Y7CoI12 (yttrium cobalt iodide) in R-3 was studied in r²SCAN+rVV10, where its volume equals 36.3 Å³ per atom.
PbZrO3 (lead zirconium oxide) in I4/mcm was studied in r²SCAN, where its electrons per atom (filled shells, O 2p) equals 4.9 and its band centre from the valence band top (filled shells, O 2p) equals -2.28 eV.
Within r²SCAN+rVV10, the 121Sb Mössbauer spectrum of RbLi2Sb in Pmmn is found to have an isomer shift against InSb (Sb) of 1.70 mm/s, a quadrupole coupling (Sb) of -3.19 mm/s, a field gradient Vzz (Sb) of 7.28 ×10²¹ V/m² and a field gradient's asymmetry (Sb) of 0.47.
La2PtGa8 in P4/mmm was studied in r²SCAN, where its width of hyperbolic range equals 0.00 eV and its mean interband ε2 from 800 to 2500 nm equals 45.
Within r²SCAN, BaMg2N2 (barium magnesium nitride) in P-3m1 is found to have a mean Bader charge (Ba) of 1.28 e, a mean Bader charge (Mg) of 1.64 e and a mean Bader charge (N) of -2.28 e.
CoLiC4O4 in P-43m was studied in r²SCAN shifted to the HSE06 gap, where its refractive index at long wavelengths equals 1.75, its electronic permittivity equals 3.05, its refractive index at 589 nm equals 1.80, its Abbe number equals 19, its onset of direct absorption at 1 per μm equals 5.39 eV and its calculated onset above band gap equals 0.00 eV.
La3RhIn2Al3 intermetallic in P-62m was studied in r²SCAN (remark: metallic, and in good metals electrons carry most of the heat), where its bulk over shear modulus equals 1.91, its longitudinal sound speed equals 4.25 km/s, its transverse sound speed equals 2.36 km/s, its mean sound speed equals 2.63 km/s, its Debye temperature equals 269 K and its minimum lattice thermal conductivity equals 0.59 W/(m K).
Sr2PdAu3Bi4 intermetallic in P-4m2 was studied in r²SCAN+rVV10, where its states at the Fermi level equals 0.30 per eV per atom.
V2W4Al3C3 (vanadium tungsten aluminum carbide) in C2/c was studied in r²SCAN, where its states at the Fermi level equals 0.65 per eV per atom.
Within r²SCAN, Y3Zn2Al3 intermetallic in Cmcm is found to have an energy of formation of -0.50 eV per atom.
Y5Ni2Pd intermetallic in I4/mcm was studied in r²SCAN, where its mean Bader basin volume (Y) equals 19.0 Å³, its mean Bader basin volume (Ni) equals 26.4 Å³ and its mean Bader basin volume (Pd) equals 37.8 Å³.
Within r²SCAN shifted to the HSE06 gap + SOC, RbCaBiBr6 (rubidium calcium bismuth bromide) in P312 is found to have a refractive index at 589 nm (across c) of 2.04 and a refractive index at 589 nm (along c) of 2.02.